{"formula": "La2Ru2Cu", "sg": "Immm, no. 71", "xc": "r2SCAN meta-GGA", "absorption cross section per unit volume of a small sphere in water from 400 to 700 nm [μm²/μm³]": 11, "absorption cross section per unit volume of a small sphere in water from 700 to 1350 nm [μm²/μm³]": 4.5}
{"formula": "Pt8In2P", "sg": "P4/mmm, no. 123", "xc": "r2SCAN meta-GGA", "absorption cross section per unit volume of a small sphere in water from 400 to 700 nm [μm²/μm³]": 12, "absorption cross section per unit volume of a small sphere in water from 700 to 1350 nm [μm²/μm³]": 2.9}
{"formula": "Sc3Mg4Al", "sg": "Immm, no. 71", "xc": "r2SCAN meta-GGA", "absorption cross section per unit volume of a small sphere in water from 400 to 700 nm [μm²/μm³]": 22, "absorption cross section per unit volume of a small sphere in water from 700 to 1350 nm [μm²/μm³]": 4.1}
{"formula": "RuRh2Pt", "sg": "R-3m, no. 166", "xc": "r2SCAN meta-GGA", "absorption cross section per unit volume of a small sphere in water from 400 to 700 nm [μm²/μm³]": 6.7, "absorption cross section per unit volume of a small sphere in water from 700 to 1350 nm [μm²/μm³]": 1.3}
{"formula": "NbTe3", "sg": "Cmcm, no. 63", "xc": "r2SCAN+rVV10", "absorption cross section per unit volume of a small sphere in water from 400 to 700 nm [μm²/μm³]": 9.0, "absorption cross section per unit volume of a small sphere in water from 700 to 1350 nm [μm²/μm³]": 6.1}
{"formula": "LaPdAuZn", "sg": "R3m, no. 160", "xc": "r2SCAN meta-GGA", "absorption cross section per unit volume of a small sphere in water from 400 to 700 nm [μm²/μm³]": 23, "absorption cross section per unit volume of a small sphere in water from 700 to 1350 nm [μm²/μm³]": 5.3}
{"formula": "Y4ZnAl12", "sg": "Im-3m, no. 229", "xc": "r2SCAN meta-GGA", "absorption cross section per unit volume of a small sphere in water from 400 to 700 nm [μm²/μm³]": 10, "absorption cross section per unit volume of a small sphere in water from 700 to 1350 nm [μm²/μm³]": 3.8}
{"formula": "filled skutterudite YbFe4P12", "xc": "r2SCAN meta-GGA", "absorption cross section per unit volume of a small sphere in water from 400 to 700 nm [μm²/μm³]": 4.4, "absorption cross section per unit volume of a small sphere in water from 700 to 1350 nm [μm²/μm³]": 1.8}
{"formula": "Hg3ZnSe4", "sg": "I-42m", "xc": "r2SCAN+rVV10", "absorption cross section per unit volume of a small sphere in water from 400 to 700 nm [μm²/μm³]": 9.9, "absorption cross section per unit volume of a small sphere in water from 700 to 1350 nm [μm²/μm³]": 2.5}
{"formula": "Mg2Ag3Ga4", "sg": "C2/m, no. 12", "xc": "r2SCAN meta-GGA", "absorption cross section per unit volume of a small sphere in water from 400 to 700 nm [μm²/μm³]": 8.7, "absorption cross section per unit volume of a small sphere in water from 700 to 1350 nm [μm²/μm³]": 2.3}
{"formula": "BaScAu2Sb2", "sg": "P-3m1, no. 164", "xc": "r2SCAN+rVV10", "absorption cross section per unit volume of a small sphere in water from 400 to 700 nm [μm²/μm³]": 16, "absorption cross section per unit volume of a small sphere in water from 700 to 1350 nm [μm²/μm³]": 4.3}
{"formula": "YPdGa2", "sg": "Cmcm, no. 63", "xc": "r2SCAN meta-GGA", "absorption cross section per unit volume of a small sphere in water from 400 to 700 nm [μm²/μm³]": 18, "absorption cross section per unit volume of a small sphere in water from 700 to 1350 nm [μm²/μm³]": 5.7}